Simulation summary

1. SnAu [R-3m, No. 166]: GGA-PBEsol bulk elastic modulus 71 GPa
2. Ir2Si [I4/mmm, No. 139], at the lattice parameters of Pt2Si: MACE-MPA-0 (machine-learned potential) (remark: doubtful) bulk elastic modulus 202 GPa
3. Mn3Fe4 [I4/mmm]: MACE-MPA-0 (machine-learned potential) bulk elastic modulus 108 GPa
4. BaRhO6Br [P312], on the lattice of BaRhO6I: r²SCAN bulk elastic modulus 79 GPa
5. TiNbNi2Cd2 [P-3m1, No. 164]: PET-OMat-S (machine-learned potential) bulk elastic modulus 134 GPa
6. EuPt [P63/mmc, No. 194]: HSE bulk elastic modulus 62 GPa
7. Ca2Al2Se5 [P-3m1, No. 164]: rev-vdW-DF2 bulk elastic modulus 36 GPa
8. C7H5AtO2 [P21, No. 4]: rVV10 bulk elastic modulus 16 GPa
9. Sn2SiSe3S [Cc, No. 9]: MACE-MPA-0 (machine-learned potential) bulk elastic modulus 11 GPa
10. CaPbCu4O6 [P21/m, No. 11]: GGA-PBEsol (remark: doubtful: the k-mesh, or the interpolation on it, may be too coarse) bulk elastic modulus 68 GPa
11. Mg2Sc6N [Fm-3m]: HSE bulk elastic modulus 65 GPa
12. HfTiAsB [P63mc], on the lattice of HfTiAsP: GGA-PBEsol bulk elastic modulus 94 GPa
13. Cd2HgSSe2 [Cmc21, No. 36]: SevenNet-l3i5 (machine-learned potential) bulk elastic modulus 48 GPa
14. Rb2SrSn2Se4 [C2/m, No. 12]: MACE-MPA-0 (machine-learned potential) bulk elastic modulus 17 GPa
15. VMnAl2 [P4/mmm, No. 123]: DFT-LDA bulk elastic modulus 160 GPa
16. TiCuPd [P6/mmm, No. 191]: PET-OMAD-S (machine-learned potential) bulk elastic modulus 155 GPa
17. ScSb2 [P4/nmm, No. 129]: r²SCAN bulk elastic modulus 71 GPa
18. SrAu4Bi4 [I4/m, No. 87]: r²SCAN bulk elastic modulus 46 GPa
19. ScTa2Ga4 [I4/mmm], on the lattice of ScV2Ga4: r²SCAN bulk elastic modulus 214 GPa
20. WCuNi6 [P4/mmm, No. 123]: PET-OMat-S (machine-learned potential) bulk elastic modulus 209 GPa
21. CaHfN2 [I41/amd, No. 141]: PET-MAD-S 1.6 (machine-learned potential) bulk elastic modulus 170 GPa
22. Ba2Au3Sn4As [P-4m2, No. 115]: HSE bulk elastic modulus 60 GPa
23. TiVCu [Cmmm, No. 65]: PET-OMat-S (machine-learned potential) bulk elastic modulus 132 GPa
24. NbPd [P4/mmm, No. 123]: MACE-MPA-0 (machine-learned potential) bulk elastic modulus 190 GPa